Calculated properties

r²SCAN gives tetragonal InZn4Ag5 (#123) a bandwidth of hyperbolic dispersion of 0.00 eV and an avg. Im ε_inter for λ from 800 to 2500 nm of 22.

r²SCAN gives Zr3BTe (Cmcm) a bulk modulus K of 123 GPa.

r²SCAN gives triclinic K8Cr4UO24N2 (#2) a K 3p electron count per atom (filled states) of 6.0, a barycentre of the filled part of the K 3p band referenced to the valence band edge Ev of -11.15 eV, a Cr 3d electron count per atom (filled states) of 3.9, a barycentre of the filled part of the Cr 3d band referenced to the valence band edge Ev of -3.67 eV, a U 6d electron count per atom (filled states) of 1.7 and a barycentre of the filled part of the U 6d band referenced to the valence band edge Ev of -3.28 eV.

r²SCAN+rVV10 gives monoclinic AuLiBr4 (#14) an electric field gradient Vzz at Li of 0.039 ×10²¹ V/m², an EFG asymmetry parameter η at the Li site of 0.96, a magnitude of the Li quadrupole coupling constant of 0.038 MHz and a highest ν_NQR(Li) of 0.022 MHz.

r²SCAN predicts that ScRh5In4 (P4/mmm) has an ε2^inter(3 eV) of 10 and an ε2^inter(5 eV) of 13.

r²SCAN shifted to the HSE06 gap predicts that GaVO4 (C2/m) has a long-wavelength refractive index of 2.22, an electronic contribution to the dielectric constant of 4.92, a n at 589 nm of 2.32, a double refraction at long wavelengths of 0.147, a birefringence at 589 nm of 0.170 and a Vd of 16.

r²SCAN shifted to the HSE06 gap predicts that orthorhombic InB3O6 (#72) has a long-wavelength refractive index of 1.76, an electronic contribution to the dielectric constant of 3.08, a n at 589 nm of 1.78, a double refraction at long wavelengths of 0.063, a birefringence at 589 nm of 0.069 and a Vd of 56.

r²SCAN+rVV10 gives KTlAgCl3 (P21/m) an average partial charge on potassium by Bader partitioning of 0.85 e, an average partial charge on thallium by Bader partitioning of 0.73 e, an average partial charge on silver by Bader partitioning of 0.52 e and an average partial charge on chlorine by Bader partitioning of -0.70 e.